DFT results

At the HSE06 level, the Mn-B pair (Mn<sub>Ga</sub>–B<sub>Ga</sub>) in hexagonal GaN (charge 0, spin 2, about C1 symmetry, nucleus: Ga with 4 N at 1.93 to 1.96 Å, 3.28 Å from the atom with the most spin) shows a nuclear quadrupole coupling constant (NQCC) of gallium-69 of 2.12 MHz, an EFG asymmetry parameter η of 0.60, an atomic spin population (Voronoi partitioning) of 0.011 electrons, a s-projected spin magnetization within the atom's PAW sphere of 0.003 electrons, a p-projected spin magnetization within the atom's PAW sphere of 0.005 electrons and an integrated d spin density inside the atomic PAW sphere of 0.002 electrons.

According to r2SCAN on HSE06 geometries, Al on Ga's site next to Ti on Ga's site in beta-Ga2O3 (C2/m) (charge 0, spin 1/2, on the Ga site with 6 O at a mean 2.00 Å and the Ga site with 6 O at a mean 2.00 Å, about C1 symmetry, nucleus: Ga with 4 O at 1.83 to 1.87 Å, 3.44 Å from the atom with the most spin) has a nuclear quadrupole coupling constant (NQCC) of gallium-69 of 15.0 MHz and an atomic spin population (Voronoi partitioning) of 0.001 electrons.

According to PBEsol on HSE06 geometries, Ga on Al's site next to Hf on Al's site in α-Al2O3 (R-3c) (charge 0, spin 1/2, about C3 symmetry, nucleus: Ga with 3 O at 1.87 Å, part of the defect and with the most spin) (remark: this charge is never the stable one) has a nuclear quadrupole coupling constant (NQCC) of gallium-69 of 0.42 MHz and an atomic spin population (Voronoi partitioning) of 0.310 electrons.